{"compound": "CuPd2Se2", "space_group": "Ibam", "method": "DFT-r2SCAN", "interband ε2 (3 eV)": 8.9, "interband ε2 (5 eV)": 6.0}
{"compound": "Pd2RhS2", "space_group": "Ibam", "method": "DFT-r2SCAN", "interband ε2 (3 eV)": 14, "interband ε2 (5 eV)": 5.0}
{"compound": "Zr4SnSbN2", "space_group": "#187", "method": "DFT-r2SCAN", "interband ε2 (3 eV)": 14, "interband ε2 (5 eV)": 7.3}
{"compound": "BaPd2Sn5", "space_group": "#71", "method": "DFT-r2SCAN", "interband ε2 (0.5 eV)": 82, "interband ε2 (0.75 eV)": 56, "interband ε2 (1 eV)": 44, "interband ε2 (1.25 eV)": 29, "interband ε2 (1.5 eV)": 26, "interband ε2 (2 eV)": 20}
{"compound": "LaPtZn2Ge", "space_group": "#44", "method": "DFT-r2SCAN", "interband ε2 (3 eV)": 9.9, "interband ε2 (5 eV)": 10}
{"compound": "Hf3Au2Zn4", "space_group": "#12", "method": "DFT-r2SCAN", "interband ε2 (3 eV)": 11, "interband ε2 (5 eV)": 9.8}
{"compound": "La2Zn3GaGe4", "space_group": "#115", "method": "DFT-r2SCAN", "interband ε2 (3 eV)": 18, "interband ε2 (5 eV)": 6.5}
{"compound": "Hf2GeSb3", "space_group": "#115", "method": "DFT-r2SCAN", "interband ε2 (0.5 eV)": 36, "interband ε2 (0.75 eV)": 23, "interband ε2 (1 eV)": 23, "interband ε2 (1.25 eV)": 19, "interband ε2 (1.5 eV)": 17, "interband ε2 (2 eV)": 24}
{"compound": "Ni8P", "space_group": "#139", "method": "DFT-r2SCAN", "interband ε2 (0.5 eV)": 98, "interband ε2 (0.75 eV)": 64, "interband ε2 (1 eV)": 47, "interband ε2 (1.25 eV)": 40, "interband ε2 (1.5 eV)": 35, "interband ε2 (2 eV)": 21}
{"compound": "GdCo2B2", "space_group": "#139", "method": "DFT-r2SCAN", "interband ε2 (0.5 eV)": 15, "interband ε2 (0.75 eV)": 20, "interband ε2 (1 eV)": 26, "interband ε2 (1.25 eV)": 24, "interband ε2 (1.5 eV)": 18, "interband ε2 (2 eV)": 17}
{"compound": "FeNi3Zn2", "space_group": "#123", "method": "DFT-r2SCAN", "interband ε2 (3 eV)": 11, "interband ε2 (5 eV)": 7.8}
{"compound": "Mg4Sn", "space_group": "#74", "method": "DFT-r2SCAN", "interband ε2 (0.5 eV)": 124, "interband ε2 (0.75 eV)": 115, "interband ε2 (1 eV)": 68, "interband ε2 (1.25 eV)": 55, "interband ε2 (1.5 eV)": 44, "interband ε2 (2 eV)": 23}
{"compound": "Y4Ga2Si5", "space_group": "P2/m", "method": "DFT-r2SCAN", "interband ε2 (0.5 eV)": 34, "interband ε2 (0.75 eV)": 26, "interband ε2 (1 eV)": 23, "interband ε2 (1.25 eV)": 25, "interband ε2 (1.5 eV)": 25, "interband ε2 (2 eV)": 26}
{"compound": "NbPd3", "space_group": "P63/mmc", "method": "DFT-r2SCAN", "interband ε2 (3 eV)": 27, "interband ε2 (5 eV)": 7.3}
{"compound": "TiFeAl5", "space_group": "#123", "method": "DFT-r2SCAN", "interband ε2 (0.5 eV)": 40, "interband ε2 (0.75 eV)": 26, "interband ε2 (1 eV)": 23, "interband ε2 (1.25 eV)": 28, "interband ε2 (1.5 eV)": 27, "interband ε2 (2 eV)": 18}
{"compound": "La2SbN", "space_group": "P4/nmm", "method": "r2SCAN+rVV10", "interband ε2 (3 eV)": 9.7, "interband ε2 (5 eV)": 9.0}